Simulation summary

formula	system	functional	remark	Fermi level above the amorphous InGa3Zn2O8 VBM at which charge states +3 and +1 have equal formation energy [eV]	depth of the (+3/+1) defect level below the conduction band edge of amorphous InGa3Zn2O8 [eV]	Fermi level above the amorphous Al2O3 VBM at which charge states +3 and +1 have equal formation energy [eV]	depth of the (+3/+1) defect level below the conduction band edge of amorphous Al2O3 [eV]
interstitial In near the interface of amorphous Al2O3 on amorphous InGa3Zn2O8	1.7 Å into the amorphous InGa3Zn2O8 from interface 1, bonded to 5 O at charge +3, bonded to 3 O + 1 Zn at charge +1	HSE06	one site in one model; the glass itself may hold the carrier; includes a wider rearrangement of the stack; not converged with the cell's size; this method missed its lab check	2.83	0.03	2.58	2.86